Simulation summary

Mn$_{2}$PaSe$_{6}$Tl$_{3}$ (C2/m) / r²SCAN+rVV10 / nearest-neighbour bond length d(Mn–Se) 2.73 angstrom / nearest-neighbour bond length d(Pa–Se) 2.77 angstrom / nearest-neighbour bond length d(Tl–Se) 3.24 angstrom
TlY(BO3)2 (R-3) / r²SCAN / nearest-neighbour bond length d(B–O) 1.38 angstrom / nearest-neighbour bond length d(Tl–O) 2.27 angstrom / nearest-neighbour bond length d(Y–O) 2.27 angstrom
B$_{2}$Os$_{2}$Sm (Fddd) / r²SCAN / nearest-neighbour bond length d(Os–B) 2.08 angstrom / nearest-neighbour bond length d(Sm–B) 2.82 angstrom
PtRuW$_{2}$ (P4/mmm) / r²SCAN / nearest-neighbour bond length d(Ru–Pt) 2.76 angstrom / nearest-neighbour W–W distance 2.76 angstrom
Cu$_{4}$InSn$_{3}$Sr$_{2}$ (P$\bar{4}$m2) / r²SCAN / nearest-neighbour bond length d(Cu–Sn) 2.60 angstrom / nearest-neighbour bond length d(Cu–In) 2.69 angstrom / nearest-neighbour bond length d(Sr–Sn) 3.43 angstrom
CuGa$_{5}$Rh$_{4}$ (P4/mmm) / r²SCAN / nearest-neighbour bond length d(Cu–Ga) 2.57 angstrom / nearest-neighbour bond length d(Rh–Ga) 2.60 angstrom
CeGeSc (I4/mmm) / r²SCAN / nearest-neighbour bond length d(Sc–Ge) 2.90 angstrom / nearest-neighbour bond length d(Ce–Ge) 3.21 angstrom
I$_{4}$LiMnTl (I$\bar{4}$) / r²SCAN+U+rVV10 / nearest-neighbour bond length d(Li–I) 2.72 angstrom / nearest-neighbour bond length d(Mn–I) 2.76 angstrom / nearest-neighbour bond length d(Tl–I) 3.47 angstrom
IrSiTa (F$\bar{4}$3m) / r²SCAN / nearest-neighbour bond length d(Ir–Si) 2.56 angstrom / nearest-neighbour bond length d(Ta–Ir) 2.56 angstrom
Zr3RhO (Cmcm) / r²SCAN / nearest-neighbour bond length d(Zr–O) 2.31 angstrom / nearest-neighbour bond length d(Zr–Rh) 2.71 angstrom
Ru$_{2}$Si (I4/mmm) / r²SCAN / nearest-neighbour bond length d(Ru–Si) 2.46 angstrom
Ag$_{4}$Ce$_{3}$Ge$_{4}$ (Immm) / r²SCAN / nearest-neighbour Ge–Ge distance 2.55 angstrom / nearest-neighbour bond length d(Ag–Ge) 2.64 angstrom / nearest-neighbour bond length d(Ce–Ag) 3.18 angstrom / nearest-neighbour bond length d(Ce–Ge) 3.19 angstrom
Cl$_{6}$In$_{2}$ScTl (R$\bar{3}$) / r²SCAN+rVV10 / nearest-neighbour bond length d(Sc–Cl) 2.48 angstrom / nearest-neighbour bond length d(In–Cl) 3.05 angstrom / nearest-neighbour bond length d(Tl–Cl) 3.14 angstrom
GaIr$_{4}$MgSc$_{2}$ (P4/mmm) / r²SCAN / nearest-neighbour bond length d(Ir–Ga) 2.69 angstrom / nearest-neighbour bond length d(Sc–Ir) 2.69 angstrom / nearest-neighbour bond length d(Mg–Ir) 2.73 angstrom
Sr2YMg9 (R-3m) / r²SCAN / nearest-neighbour Mg–Mg distance 3.00 angstrom / nearest-neighbour bond length d(Sr–Mg) 3.60 angstrom / nearest-neighbour bond length d(Y–Mg) 3.60 angstrom
C$_{14}$H$_{12}$ClN$_{5}$ (P$\bar{1}$) / r²SCAN+rVV10 / nearest-neighbour bond length d(H–N) 1.01 angstrom / nearest-neighbour bond length d(C–H) 1.08 angstrom / nearest-neighbour bond length d(C–N) 1.17 angstrom / nearest-neighbour C–C distance 1.38 angstrom / nearest-neighbour bond length d(C–Cl) 1.74 angstrom
Cu$_{2}$ScY$_{3}$ (Pmc2$_{1}$) / r²SCAN / nearest-neighbour bond length d(Y–Cu) 2.75 angstrom / nearest-neighbour bond length d(Sc–Cu) 2.84 angstrom
CoFe$_{4}$Rh$_{3}$ (P4/mmm) / r²SCAN / nearest-neighbour bond length d(Fe–Co) 2.49 angstrom / nearest-neighbour bond length d(Fe–Rh) 2.58 angstrom
AuNdSrTe$_{3}$ (Cmcm) / r²SCAN+rVV10 / nearest-neighbour bond length d(Au–Te) 2.77 angstrom / nearest-neighbour bond length d(Nd–Te) 3.17 angstrom / nearest-neighbour bond length d(Sr–Te) 3.36 angstrom
BaO$_{6}$PdW (P312) / r²SCAN / nearest-neighbour bond length d(W–O) 1.92 angstrom / nearest-neighbour bond length d(Pd–O) 2.00 angstrom / nearest-neighbour bond length d(Ba–O) 2.69 angstrom
LiSbTeO6 (P-31c) / r²SCAN / nearest-neighbour bond length d(Te–O) 1.94 angstrom / nearest-neighbour bond length d(Sb–O) 2.00 angstrom / nearest-neighbour bond length d(Li–O) 2.29 angstrom
Ba2U3S9 (C2/c) / r²SCAN+rVV10 / nearest-neighbour bond length d(U–S) 2.59 angstrom / nearest-neighbour bond length d(Ba–S) 3.15 angstrom
C$_{10}$H$_{12}$N$_{4}$O$_{5}$S (P1) / r²SCAN+rVV10 / nearest-neighbour bond length d(H–O) 0.98 angstrom / nearest-neighbour bond length d(H–N) 1.01 angstrom / nearest-neighbour bond length d(C–H) 1.09 angstrom / nearest-neighbour bond length d(C–O) 1.22 angstrom / nearest-neighbour bond length d(C–N) 1.33 angstrom / nearest-neighbour C–C distance 1.39 angstrom
C$_{24}$H$_{20}$Mn$_{3}$N$_{10}$O$_{10}$ (P$\bar{1}$) / r²SCAN+rVV10 / nearest-neighbour bond length d(O–H) 0.98 angstrom / nearest-neighbour bond length d(C–H) 1.08 angstrom / nearest-neighbour N–N distance 1.15 angstrom / nearest-neighbour bond length d(C–O) 1.25 angstrom / nearest-neighbour bond length d(C–N) 1.34 angstrom / nearest-neighbour C–C distance 1.38 angstrom